monoclinic HfO2 (#14), molybdenum substitutional on hafnium, in its lowest form at each charge by DD-r²SCAN (remark: the supercell may bias an open shell's anisotropy; not checked against measurements) → lowest principal value of the elastic dipole (positive if it expands the crystal) (charge -1, Fermi level at the valence band top) -1.3 eV, middle principal value of the elastic dipole (positive if it expands the crystal) (charge -1, Fermi level at the valence band top) 3.6 eV, highest principal value of the elastic dipole (positive if it expands the crystal) (charge -1, Fermi level at the valence band top) 8.6 eV
tetragonal rutile SnO2, defect pair of a fluorine substitutional on oxygen and an oxygen monovacancy, in its lowest form at each charge by DFT-HSE06 (remark: not checked against measurements) → lowest principal value of the elastic dipole (positive if it expands the crystal) (charge +1, Fermi level at the valence band top) -3.8 eV, middle principal value of the elastic dipole (positive if it expands the crystal) (charge +1, Fermi level at the valence band top) 0.1 eV, highest principal value of the elastic dipole (positive if it expands the crystal) (charge +1, Fermi level at the valence band top) 10.9 eV
bixbyite In2O3 (#206), defect pair of a fluorine substitutional on oxygen and a magnesium substitutional on indium, in its lowest form at each charge by DD-r²SCAN (remark: the supercell may bias an open shell's anisotropy; not checked against measurements) → lowest principal value of the elastic dipole (positive if it expands the crystal) (charge +1, Fermi level at the valence band top) -2.5 eV, middle principal value of the elastic dipole (positive if it expands the crystal) (charge +1, Fermi level at the valence band top) -2.0 eV, highest principal value of the elastic dipole (positive if it expands the crystal) (charge +1, Fermi level at the valence band top) -0.6 eV
wurtzite ZnO (P63mc), vacancy of Zn, in its lowest form at each charge by HSEsol (remark: not checked against measurements) → lowest principal value of the elastic dipole (positive if it expands the crystal) (charge -1, Fermi level at the valence band top) 1.2 eV, middle principal value of the elastic dipole (positive if it expands the crystal) (charge -1, Fermi level at the valence band top) 1.9 eV, highest principal value of the elastic dipole (positive if it expands the crystal) (charge -1, Fermi level at the valence band top) 2.0 eV
ZB GaAs, titanium in an interstitial position, in its lowest form at each charge by DFT-r2SCAN → lowest principal value of the elastic dipole (positive if it expands the crystal) (charge +2, Fermi level at the valence band top) 7.1 eV, middle principal value of the elastic dipole (positive if it expands the crystal) (charge +2, Fermi level at the valence band top) 7.1 eV, highest principal value of the elastic dipole (positive if it expands the crystal) (charge +2, Fermi level at the valence band top) 8.0 eV
bcc Mo, zinc–vacancy pair, in the lowest form on its migration path by DFT-r2SCAN (remark: the same calculation in PBEsol missed its lab check) → lowest principal value of the elastic dipole (positive if it expands the crystal) -13.3 eV, middle principal value of the elastic dipole (positive if it expands the crystal) -11.5 eV, highest principal value of the elastic dipole (positive if it expands the crystal) -11.5 eV
anatase TiO2, defect pair of an aluminum substitutional on titanium and hydrogen in an interstitial position, in its lowest form at each charge by DFT-r2SCAN (remark: not checked against measurements) → lowest principal value of the elastic dipole (positive if it expands the crystal) (charge 0) -3.0 eV, middle principal value of the elastic dipole (positive if it expands the crystal) (charge 0) -2.2 eV, highest principal value of the elastic dipole (positive if it expands the crystal) (charge 0) -1.1 eV
InGaZnO4 (#10), oxygen divacancy, with its cations ordered, in its lowest form at each charge by DFT-HSE06 (remark: not checked against measurements) → lowest principal value of the elastic dipole (positive if it expands the crystal) (charge +2, Fermi level at the valence band top) -8.2 eV, middle principal value of the elastic dipole (positive if it expands the crystal) (charge +2, Fermi level at the valence band top) 7.3 eV, highest principal value of the elastic dipole (positive if it expands the crystal) (charge +2, Fermi level at the valence band top) 15.5 eV